| formula | symmetry | functional | remark | formation energy [eV per atom] |
|---|---|---|---|---|
| TlGeBiI6 | #149 | r2SCAN+D3(BJ) | doubtful: it includes the strain energy of another functional's geometry | -0.72 |
| Ca3Au2Hg2Sb4 | #164 | PBEsol | - | -0.60 |